Calculated properties

With r2SCAN, we obtain for tetragonal Ni2Zr2Y [I4/mmm, tetragonal] (lattice fixed to that of YTa2Ni2) a nearest-neighbor distance averaged over all atoms of 2.540 Å and an average distance from the Zr site to its 4 nearest neighbors of 2.573 Å. With r2SCAN, we obtain for tetragonal Cu2SrO2 [I41/amd, tetragonal] (under uniaxial strain of -1% in the [001] direction) a ⟨ε⊥⟩ of 0.512 %.